Computed values

Within HSE06-D3(BJ)//r²SCAN+rVV10, the ligand transfer F* + BBr3 → Br* + BFBr2, which hands Br to a top Al atom (originally bonded to 3 O and 3 F) on fluorinated α-Al$_{2}$O$_{3}$ (0001) surface with an F coverage of 15.3 nm⁻² (1.37 nm² cell) (remark: not checked against measurements) is found to have an adsorption energy of the unreacted molecule (negative = exothermic) of -0.48 eV and a ΔE$_{rxn}$ (separated reactants → separated products, lowest-energy surface configuration found) of 0.56 eV.
the gas-phase dissociative ionization e⁻ + EtCHO → CH2CHO + CH3⁺ + 2 e⁻ (parent molecule: propanal) was studied in r²SCAN-D4//ωB97X-D3(BJ), where its 0 K thermochemical limit for the reaction equals 13.31 eV.
Within r²SCAN on r²SCAN+rVV10 geometries, a C atom (bonded to 3 H and C) of intact adsorbed HexSH on dried non-crystalline SiO$_{2}$ with strained, surface-exposed Si and free OH at an areal density of 1.4 nm⁻² (coverage 0.69 per nm²) (remark: one small patch, and a learned potential made the glass; the surface is metastable, as it has a lower form) is found to have a ground-state partial charge on C from Bader analysis of 0.02 e, a final-state partial charge on C from Bader analysis, including the charge of the core hole of -1.08 e and an extra electrons in the adsorbate's Bader volumes with the core hole relative to the ground state (overestimate of charge transfer) of 0.04.
A Zn atom (bonded to 5 O; 2.57 Å from the defect) at interstitial H (charge +1; as a hydroxyl; nearest metals Zn at 2.3 Å, Zn at 2.6 Å, Zn at 2.6 Å, In at 2.7 Å and In at 2.8 Å) in amorphous multicomponent oxide with In, Ga and Zn cations in a mole ratio of 1:1:2 was studied in r²SCAN (remark: not checked against measurements; a learned potential made the glass; without the cell's charged background, about 0.2 eV higher per unit of positive charge; with the core hole its sign may differ), where its initial-state chemical shift of the Zn 1s binding energy from its mean in the defect-free film equals -0.55 eV and its initial-state ΔBE(Zn 1s) vs. the same atom without the defect equals -0.22 eV.
RuCp2 adsorbed on bare Al(111) (coverage 0.91 per nm², intact) was studied in r²SCAN+rVV10 (remark: this method missed its lab check), where its binding energy to the surface (negative if bound) equals -0.52 eV.
A Zn atom (bonded to 5 O at 1.93 to 2.14 Å) in low-density amorphous InGaZnO$_{4}$ (5.53 g/cm³) (defect-free, quenched sample 6) was studied in r²SCAN with semicore states (remark: such values missed their lab check; a learned potential made the glass), where its ⁶⁷Zn quadrupole coupling constant (C_Q) equals 17.7 MHz.
Within HSE06, phosphorus in an interstitial position in ordered Hf$_{0.5}$Zr$_{0.5}$O$_{2}$ [P$\bar{1}$, no. 2] (an ordered alloy) is found to have a minimum P–O interatomic distance in charge state +5 of 1.62 angstrom, a minimum P–O interatomic distance in charge state +3 of 1.58 angstrom, a minimum P–O interatomic distance in charge state +1 of 1.68 angstrom, a minimum P–O interatomic distance in charge state -1 of 1.74 angstrom and a minimum P–Zr interatomic distance in charge state -3 of 2.45 angstrom.
Within r²SCAN, an O atom (bonded to 3 In and 1 Zn; 2.92 Å from the defect) at an O vacancy holding two H (charge 0; as two H on metals; the missing O was bonded to 2 In and 1 Ga; nearest metals In at 1.8 Å, Ga at 2.1 Å, In at 2.4 Å, Ga at 3.1 Å and Zn at 3.4 Å) in amorphous In-Ga-Zn oxide (In:Ga:Zn = 3:1:2) (remark: such values missed their lab check; a learned potential made the glass; includes a lasting rearrangement of the glass) is found to have a ¹⁷O quadrupole coupling C_Q (eQV_zz/h) of 3.14 MHz and a quadrupole asymmetry parameter η of 0.69.
Within ωB97M-V//ωB97X-D3(BJ), the gas-phase dissociative electron attachment e⁻ + CF2=CH → C2HF + F⁻ (parent molecule: 2,2-difluorovinyl radical) (remark: not checked against measurements) is found to have a 0 K thermochemical limit for the reaction of -0.61 eV.
Within CCSD(T)//ωB97X-D3(BJ), gas-phase negative ion formation via e⁻ + CFCl$_{2}$Br → CFClBr + Cl⁻ (remark: not checked against measurements) is found to have a 0 K thermochemical limit for the reaction of -0.35 eV.
Within HSE06, an oxygen-for-carbon substitution paired with an arsenic-for-silicon substitution in 4H-SiC (in its lowest form at each charge) (remark: the pair may not be bound; not checked against measurements) is found to have a lowest diagonal component of the elastic dipole tensor in its principal axes, for charge state +3 and a Fermi level at the valence band edge (positive if it swells the crystal) of -3.1 eV, an intermediate principal value of the force dipole tensor (elastic dipole, positive for dilation of the crystal) in the +3 charge state, E$_{F}$ at the valence band top of 5.3 eV and a maximum principal elastic dipole, charge +3, E$_{F}$ − E$_{VBM}$ = 0 (positive for expansion) of 5.3 eV.
Within RPBE on r²SCAN geometries, a silicon-for-niobium substitution in N1 Nb2 [P$\bar{3}$1m, no. 162] (rich limits set by the pure elements or spontaneous vacancies, ignoring other compounds) (remark: not checked against measurements) is found to have a solution energy of Si under Nb-rich conditions, relative to bulk Si of 2.53 eV and a solution energy of Si under N-rich conditions, relative to bulk Si of 1.31 eV.
Within ωB97X-D3(BJ), gaseous GaH3(NMe3)⁺ (doublet, cation of: trihydrido(trimethylamine)gallium) is found to have a zero-point energy correction of 3.872 eV.
Within PBEsol (partly with r²SCAN force constants) + T-matrix and Boltzmann transport, a beryllium-for-germanium substitution in zinc-blende Ge$_{0.5}$Si$_{0.5}$ (ordered model, charge -2, no free-carrier scattering, 1e20 defects/cm³) (remark: the same calculation in r2SCAN missed its lab check on dopants that give free carriers; from a small supercell, whose images affect the defect strongly; the real, disordered material conducts heat much less well) is found to have a reduction in lattice thermal conductivity at 300 K of 36 % and an additional thermal resistivity at 300 K of 5.3 m K/kW.
The reaction Ge-H* + TiCl4 → Ge-TiCl3* + HCl (ligand exchange on a hydrogen-ended surface) on H-covered Ge(100)-(2×1) at 1 ML (one H per dimer atom) (1.28 nm² cell) was studied in RPBE//r²SCAN+rVV10 (remark: not checked against measurements), where its activation barrier from the adsorbed state equals 1.41 eV, its transition-state energy relative to the separated reactants equals 1.91 eV, its activation energy of the reverse reaction starting from the adsorbed products equals 0.31 eV and its overall barrier height, largest energy difference between any state and a later, higher one, counting desorption equals 1.91 eV.
the gas-phase dissociative ionization e⁻ + Ga(NMe2)2 → Ga(NMe2) + NMe2⁺ + 2 e⁻ was studied in PBE0-D3(BJ)//ωB97X-D3(BJ) (remark: not checked against measurements; a ground state's spin is unsure; the ion is taken intact, though it has a lower isomer), where its 0 K thermochemical limit for the reaction equals 9.69 eV.
Vacancy-assisted platinum migration in Al1 Ni1 [Pm$\bar{3}$m, no. 221] (on Ni's site, paired with a vacancy of Ni) was studied in PBEsol on r²SCAN geometries (remark: not checked against measurements; activation energies built on it missed their lab check), where its migration barrier in all three dimensions equals 2.93 eV and its maximum saddle-point energy of the dopant-moving jumps, with the lowest dopant–vacancy pair as zero equals 2.93 eV.
Within HSE06 + Boltzmann transport with a constant relaxation time, La3Ru8B6 [Fmmm] (r2SCAN structure, axes a < b < c) (remark: the same calculation in r2SCAN missed its lab check on Hall coefficients for a constant mean free path; a component's sign depends on the scattering that is assumed) is found to have a normal Hall coefficient at 295 K (low field along a, negative for n-type conduction) of 0.302 ×10⁻¹⁰ m³/C, a low-field ordinary Hall constant at 295 K for a field applied along the b direction (positive if hole-like) of 2.29 ×10⁻¹⁰ m³/C, a low-field ordinary Hall coeff. (295 K, B ∥ c, n-type negative) of -3.05 ×10⁻¹⁰ m³/C and a direction-averaged initial slope dρ_H/dB of the ordinary Hall resistivity at 295 K (negative if electron-like) of -0.151 ×10⁻¹⁰ m³/C.
gaseous TeHBr⁻ (doublet, anion of: bromohydridotellurium) was studied in ωB97X-D3(BJ), where its d(Te–H) equals 1.649 angstrom, its d(Te–Br) equals 3.026 angstrom and its angle subtended at Te by Br and H equals 84 °.
Within r²SCAN, an O atom (bonded to 2 In and 2 Zn; 2.69 Å from the defect) at an O vacancy (charge +2; the missing O was bonded to 1 In and 3 Zn; nearest metals Zn at 2.2 Å, Zn at 2.6 Å, In at 2.7 Å, Zn at 2.7 Å and Zn at 3.3 Å) in amorphous In-Ga-Zn oxide (In:Ga:Zn = 3:1:1) (remark: not checked against measurements; a learned potential made the glass; without the cell's charged background, about 0.2 eV higher per unit of positive charge; with the core hole its sign may differ) is found to have an initial-state chemical shift of the O 1s binding energy from its mean in the defect-free film of 0.06 eV and an initial-state ΔBE(O 1s) vs. the same atom without the defect of 0.25 eV.
the gas-phase dissociative ionization e⁻ + In(OiPr) → In + OiPr⁺ (rearranged) + 2 e⁻ was studied in ωB97M-V//ωB97X-D3(BJ) (remark: not checked against measurements), where its 0 K thermochemical limit for the reaction equals 9.00 eV.
Within ωB97M-V without VV10//ωB97X-D3(BJ), gaseous GeH4 (name: germane) (remark: not checked against measurements) is found to have a static electronic polarizability (α$_{xx}$ + α$_{yy}$ + α$_{zz}$)/3 of 5.17 Å³.
Within rev-vdW-DF2, substrate-free 1L 2H-WS$_{2}$ with one Na adatom (remark: a shallow level, mostly set by the cell's size; depends on the cell's size; such values missed their lab check) is found to have a trap level E$_{t}$ − E$_{v}$ (1+/0) of 1.44 eV, a trap depth E$_{c}$ − E$_{t}$ (1+/0) of 0.42 eV and a vacuum-referenced (+1/0) charge transition level of -4.49 eV.
Within r²SCAN-D4//ωB97X-D3(BJ), the gas-phase dissociative electron attachment e⁻ + MgCpH → MgCp + H⁻ (remark: not checked against measurements) is found to have a 0 K thermochemical limit for the reaction of 2.22 eV.